Simulation summary

## FeSrCO2 (P4/mmm, No. 123), AFM, alternating (001) planes
HSE06 results
calculated energy band gap: 0.00 eV

## CaGe (Cmcm, No. 63)
LDA results
mean atomic volume: 23.0 Å³/atom